We ran r2SCAN on a Zn atom (neighbours O at 1.97, 2.01, 2.05 and 2.06 Å; nearest metal Zn at 2.79 Å; 4.61 Å from the defect) at an O vacancy (charge +1; the missing O was bonded to 1 Ga and 3 Zn; nearest metals Ga at 1.9 Å, Zn at 2.1 Å, Zn at 2.8 Å, Zn at 3.1 Å and Ga at 3.3 Å) in amorphous InGaZnO4 cooled from the melt at 3 K/ps (remark: a learned potential made the glass; it may ionize in a larger cell; this form is never the stable one in HSE06) and found that its s-channel spin population in the atom's projector augmented-wave sphere is 0.003 electrons, its l = 1 projected spin population in the atom's PAW augmentation sphere is 0.002 electrons and its net spin of d character in the atom's projector augmented-wave sphere is 0.002 electrons.
When an O atom (neighbours In at 2.11 Å (which has 6 O), In at 2.15 Å (5 O), In at 2.19 Å (6 O), Zn at 2.20 Å (5 O); 3.28 Å from the defect) at an O vacancy (charge +1; the missing O was bonded to 2 In and 2 Ga; nearest metals In at 2.1 Å, Ga at 2.3 Å, In at 2.3 Å, Ga at 2.4 Å and In at 3.0 Å) in amorphous In-Ga-Zn oxide (In:Ga:Zn = 3:2:1) is calculated with HSE06 on r²SCAN geometries (remark: a learned potential made the glass; it may ionize in a larger cell; this form is never the stable one in HSE06), the s-channel spin population in the atom's projector augmented-wave sphere is 0.009 electrons and the l = 1 projected spin population in the atom's PAW augmentation sphere is 0.035 electrons.
We ran LAK on r²SCAN geometries on an In atom (neighbours O at 2.06, 2.10, 2.12, 2.27 and 2.42 Å; nearest metal In at 3.24 Å; 2.0 Å from the defect) at an O vacancy (charge +1; the missing O was bonded to 3 In; nearest metals In at 1.9 Å, In at 2.0 Å, In at 2.1 Å, In at 3.5 Å and In at 3.8 Å) in amorphous In-Zn oxide (In:Zn = 5:1) (remark: a learned potential made the glass; it may ionize in a larger cell; this form is never the stable one in HSE06) and found that its s-channel spin population in the atom's projector augmented-wave sphere is 0.033 electrons, its l = 1 projected spin population in the atom's PAW augmentation sphere is 0.025 electrons and its net spin of d character in the atom's projector augmented-wave sphere is 0.008 electrons.
We ran LAK on r²SCAN geometries on a Ga atom (neighbours O at 1.83, 1.84 and 1.89 Å; nearest metal Ga at 2.82 Å; 3.1 Å from the defect) with the most spin in its sphere at an O vacancy holding one H (charge 0; as H on metal; the missing O was bonded to 3 Ga; nearest metals Ga at 1.8 Å, Ga at 2.0 Å, Ga at 2.7 Å, Ga at 3.1 Å and Ga at 3.4 Å) in amorphous In-Ga oxide (In:Ga = 1:5) (remark: a learned potential made the glass; this form is never the stable one in HSE06) and found that its s-channel spin population in the atom's projector augmented-wave sphere is 0.149 electrons, its l = 1 projected spin population in the atom's PAW augmentation sphere is 0.115 electrons and its net spin of d character in the atom's projector augmented-wave sphere is 0.004 electrons.
We ran LAK on r²SCAN geometries on an In atom (neighbours O at 2.09, 2.24, 2.26, 2.31 and 2.36 Å; nearest metal In at 3.26 Å; 2.0 Å from the defect) with the most spin in its sphere at an O vacancy (charge +1; the missing O was bonded to 2 In and 2 Zn; nearest metals In at 2.0 Å, Zn at 2.0 Å, In at 2.5 Å, Zn at 2.7 Å and Zn at 3.1 Å) in amorphous In-Ga-Zn oxide (In:Ga:Zn = 5:1:6) (remark: a learned potential made the glass; it may ionize in a larger cell; this form is never the stable one in HSE06) and found that its s-channel spin population in the atom's projector augmented-wave sphere is 0.105 electrons, its l = 1 projected spin population in the atom's PAW augmentation sphere is 0.049 electrons and its net spin of d character in the atom's projector augmented-wave sphere is 0.001 electrons.
We ran r2SCAN on an O atom (neighbours Zn at 2.07 Å (which has 4 O), In at 2.10 Å (5 O), In at 2.11 Å (5 O), In at 2.40 Å (6 O); 3.09 Å from the defect) at an O vacancy (charge +1; the missing O was bonded to 3 In and 1 Zn; nearest metals In at 2.1 Å, Zn at 2.2 Å, In at 2.2 Å, In at 2.6 Å and Ga at 3.3 Å) in a-InGaZnO (In:Ga:Zn = 2:1:1) (remark: a learned potential made the glass; it may ionize in a larger cell; this form is never the stable one in HSE06) and found that its s-channel spin population in the atom's projector augmented-wave sphere is 0.006 electrons and its l = 1 projected spin population in the atom's PAW augmentation sphere is 0.038 electrons.
We ran r2SCAN on an O atom (neighbours In at 2.16 Å (which has 5 O), In at 2.17 Å (4 O), In at 2.25 Å (6 O), In at 2.33 Å (6 O); 2.86 Å from the defect) at an O vacancy (charge +1; the missing O was bonded to 3 In and 1 Zn; nearest metals Zn at 2.0 Å, In at 2.1 Å, In at 2.5 Å, In at 3.0 Å and Zn at 3.6 Å) in a-InGaZnO (In:Ga:Zn = 4:2:3) (remark: a learned potential made the glass; it may ionize in a larger cell; this form is never the stable one in HSE06) and found that its s-channel spin population in the atom's projector augmented-wave sphere is 0.010 electrons and its l = 1 projected spin population in the atom's PAW augmentation sphere is 0.055 electrons.
We ran r2SCAN on an O atom (neighbours Ga at 1.85 Å (which has 4 O), Zn at 2.07 Å (5 O), In at 2.26 Å (5 O), Zn at 2.41 Å (4 O); 2.43 Å from the defect) at an O vacancy (charge +1; the missing O was bonded to 1 Ga and 2 Zn; nearest metals Zn at 1.6 Å, Ga at 1.8 Å, Zn at 2.4 Å, Zn at 2.6 Å and Ga at 2.8 Å) in a-InGaZnO (In:Ga:Zn = 1:3:6) (remark: a learned potential made the glass; this form is never the stable one in HSE06) and found that its s-channel spin population in the atom's projector augmented-wave sphere is 0.006 electrons and its l = 1 projected spin population in the atom's PAW augmentation sphere is 0.079 electrons.
When an In atom (neighbours O at 2.08, 2.11, 2.19, 2.20, 2.34 and 2.35 Å; nearest metal In at 3.12 Å; 6.65 Å from the defect) at an O vacancy holding one H (charge 0; as H on metal; the missing O was bonded to 4 In; nearest metals In at 2.0 Å, In at 2.2 Å, In at 2.2 Å, In at 2.7 Å and Zn at 3.6 Å) in amorphous In-Zn oxide (In:Zn = 2:1) is calculated with LAK on r²SCAN geometries (remark: a learned potential made the glass; it may ionize in a larger cell; this form is never the stable one in HSE06), the s-channel spin population in the atom's projector augmented-wave sphere is 0.003 electrons, the l = 1 projected spin population in the atom's PAW augmentation sphere is 0.001 electrons and the net spin of d character in the atom's projector augmented-wave sphere is 0.001 electrons.
When a Ga atom (neighbours O at 1.83, 1.94, 2.04 and 2.10 Å; nearest metal Ga at 2.71 Å; 1.73 Å from the defect) with the most spin in its sphere at an O vacancy (charge +1; the missing O was bonded to 1 In and 2 Ga; nearest metals Ga at 1.7 Å, Ga at 1.7 Å, In at 2.6 Å, In at 3.6 Å and In at 3.9 Å) in amorphous In-Ga-O with In:Ga = 1:1 is calculated with HSE06 on r²SCAN geometries (remark: a learned potential made the glass; this form is never the stable one in HSE06), the s-channel spin population in the atom's projector augmented-wave sphere is 0.075 electrons, the l = 1 projected spin population in the atom's PAW augmentation sphere is 0.089 electrons and the net spin of d character in the atom's projector augmented-wave sphere is 0.011 electrons.
We ran LAK on r²SCAN geometries on an O atom (neighbours Ga at 1.90 Å (which has 3 O), Ga at 1.91 Å (5 O), Ga at 1.97 Å (5 O); 3.41 Å from the defect) at an O vacancy (charge +1; the missing O was bonded to 3 Ga; nearest metals Ga at 1.9 Å, Ga at 2.1 Å, Ga at 2.4 Å, Ga at 2.4 Å and Ga at 3.2 Å) in amorphous Ga-Zn-O with Ga:Zn = 5:1 (remark: a learned potential made the glass; this form is never the stable one in HSE06) and found that its s-channel spin population in the atom's projector augmented-wave sphere is 0.007 electrons and its l = 1 projected spin population in the atom's PAW augmentation sphere is 0.060 electrons.
We ran LAK on r²SCAN geometries on an O atom (neighbours Ga at 1.86 Å (which has 5 O), Ga at 1.89 Å (3 O), Ga at 1.93 Å (5 O); 3.71 Å from the defect) at an O vacancy holding two H (charge +1; as one H on metal and a hydroxyl; the missing O was bonded to 3 Ga; nearest metals Ga at 2.0 Å, Ga at 2.2 Å, Ga at 2.6 Å, Ga at 2.7 Å and Ga at 2.9 Å) in Ga2O3 (amorphous) (remark: a learned potential made the glass; this form is never the stable one in HSE06) and found that its s-channel spin population in the atom's projector augmented-wave sphere is 0.008 electrons and its l = 1 projected spin population in the atom's PAW augmentation sphere is 0.052 electrons.